Simulation summary

Q: What does HSE06 give for a tellurium-for-selenium substitution (Te_{Se}) in InCu2SeS2 [#9] (sublattice concentration 1/6)?
A: The substitutional energy is 0.22 eV.

Task: estimate the r2SCAN+D3(BJ) result for a potassium-for-strontium substitution (K_{Sr}) in SnSr2O4 [#138] (sublattice concentration 1/8).
Answer: substitutional energy 4.95 eV